Computed values

We ran HSE06 on a (100)-oriented orthorhombic MnCaOS surface (Cmc2<sub>1</sub>) (7.5 Å film) (remark: not the ground state; doubtful: the cells may differ in a second way, such as a distortion that only some of them made, so their differences needn't come from the stated change) and found that its ionization potential is 4.69 eV.
When cubic ZnAuYLa (F-43m) is calculated with r²SCAN+SOC, the DOS within ~0.4 eV of E<sub>F</sub> is 0.786 states/eV per atom.